DFT results

Cu6Ga2Al [#12] | r2SCAN meta-GGA | aluminum 3p occupation number per atom: 2.5 | normalized first moment of the occupied Al 3p projected density of states about E_F: -4.80 eV
MgTi4GaC2 [#187] | r2SCAN meta-GGA | titanium 3d occupation number per atom: 2.8 | normalized first moment of the occupied Ti 3d projected density of states about E_F: -2.09 eV | gallium 4s occupation number per atom: 1.2 | normalized first moment of the occupied Ga 4s projected density of states about E_F: -5.81 eV | gallium 4p occupation number per atom: 2.3 | normalized first moment of the occupied Ga 4p projected density of states about E_F: -2.43 eV
Nd2W2O7(TeO3)2 [#2] | r2SCAN meta-GGA | neodymium 5d occupation number per atom: 1.1 | Nd 5d-band center vs. VBM (occupied states): -3.10 eV | tungsten 5d occupation number per atom: 3.1 | W 5d-band center vs. VBM (occupied states): -4.17 eV | tellurium 5s occupation number per atom: 1.4 | Te 5s-band center vs. VBM (occupied states): -7.83 eV
Cu13Zn3 [#187] | r2SCAN meta-GGA | copper 3d occupation number per atom: 9.8 | normalized first moment of the occupied Cu 3d projected density of states about E_F: -3.16 eV | zinc 3d occupation number per atom: 10 | normalized first moment of the occupied Zn 3d projected density of states about E_F: -7.70 eV
KCaBiBr6 [#163] | r²SCAN+rVV10 | potassium 3p occupation number per atom: 6.0 | K 3p-band center vs. VBM (occupied states): -11.83 eV | bismuth 6s occupation number per atom: 2.0 | Bi 6s-band center vs. VBM (occupied states): -9.06 eV | bismuth 6p occupation number per atom: 2.0 | bromine 4p occupation number per atom: 5.6
Y2Zn7In [#115] | r2SCAN meta-GGA | indium 5p occupation number per atom: 3.3 | normalized first moment of the occupied In 5p projected density of states about E_F: -2.97 eV
Fe2P3Se [Pm] | r2SCAN meta-GGA | iron 3d occupation number per atom: 7.0 | normalized first moment of the occupied Fe 3d projected density of states about E_F: -1.99 eV | phosphorus 3p occupation number per atom: 3.4 | normalized first moment of the occupied P 3p projected density of states about E_F: -3.99 eV | selenium 4p occupation number per atom: 4.2 | normalized first moment of the occupied Se 4p projected density of states about E_F: -4.83 eV
V6CoSn [#200] | r2SCAN meta-GGA | tin 5p occupation number per atom: 3.2 | normalized first moment of the occupied Sn 5p projected density of states about E_F: -3.80 eV
Li3PuSb2 [#164] | r2SCAN meta-GGA | plutonium 6d occupation number per atom: 2.2 | plutonium 5f occupation number per atom: 5.3 | normalized first moment of the occupied Pu 5f projected density of states about E_F: -1.32 eV | antimony 5s occupation number per atom: 1.5 | normalized first moment of the occupied Sb 5s projected density of states about E_F: -9.14 eV | antimony 5p occupation number per atom: 4.2
UCoGe [#62] | r2SCAN meta-GGA | uranium 6d occupation number per atom: 2.9 | normalized first moment of the occupied U 6d projected density of states about E_F: -2.99 eV | uranium 5f occupation number per atom: 2.9 | normalized first moment of the occupied U 5f projected density of states about E_F: -0.88 eV | cobalt 3d occupation number per atom: 7.7 | normalized first moment of the occupied Co 3d projected density of states about E_F: -2.13 eV
HfTiPdCu [#99] | r2SCAN meta-GGA | copper 3d occupation number per atom: 9.7 | normalized first moment of the occupied Cu 3d projected density of states about E_F: -3.25 eV
BaPtSn2 [#166] | r2SCAN meta-GGA | barium 5p occupation number per atom: 6.0 | normalized first moment of the occupied Ba 5p projected density of states about E_F: -13.98 eV | platinum 5d occupation number per atom: 9.1 | normalized first moment of the occupied Pt 5d projected density of states about E_F: -3.30 eV | tin 5s occupation number per atom: 1.6 | normalized first moment of the occupied Sn 5s projected density of states about E_F: -7.29 eV